At the r2SCAN+rVV10 level, an isolated Ir adatom on Ir(111) with in-surface Pd at a concentration of 1/4 ML (remark: the added element's arrangement is assumed) shows a d_min(adatom–Ir) at the saddle point of the lowest-energy hopping path of 2.34 Å, an adatom z coordinate at the saddle point of the easiest hop, with the clean surface's topmost atom at z = 0 of 1.83 Å, a net atomic charge from Bader analysis at the saddle of the easiest hop of -0.04 e and an unsigned Hirshfeld spin moment of the adatom in the transition state for the easiest hop of 1.44 μ_B. According to r2SCAN+rVV10, a single Cu adatom on Ru(0001) with 0.25 ML Ir substituted into the top layer (remark: the added element's arrangement is assumed) has a distance to the closest Ir atom at the energetically most favorable site of 2.47 Å, a height above the topmost atom of the clean surface at the most stable adsorption site of 1.92 Å, a Bader charge in the most favourable adsorption site of 0.14 e and a magnitude of the Hirshfeld atomic spin population N↑ − N↓ of the adatom at the minimum-energy site of 0.00 μ_B. According to r2SCAN+rVV10, a single Ru adatom on Cu(111) with Ir in a quarter of its top layer (remark: the added element's arrangement is assumed) has a distance to the closest Ir atom at the energetically most favorable site of 2.36 Å, a height above the topmost atom of the clean surface at the most stable adsorption site of 1.89 Å, a Bader charge in the most favourable adsorption site of 0.22 e and a magnitude of the Hirshfeld atomic spin population N↑ − N↓ of the adatom at the minimum-energy site of 2.59 μ_B. According to PBEsol, the Cu monomer on a monolayer of Ir strained pseudomorphically to Rh(111) (remark: the added element's arrangement is assumed) has a distance to the closest Ir atom at the energetically most favorable site of 2.48 Å, a height above the topmost atom of the clean surface at the most stable adsorption site of 1.94 Å, a Bader charge in the most favourable adsorption site of 0.28 e, a magnitude of the Hirshfeld atomic spin population N↑ − N↓ of the adatom at the minimum-energy site of 0.00 μ_B and an energy cost of moving from the fcc to the hcp hollow of 0.022 eV.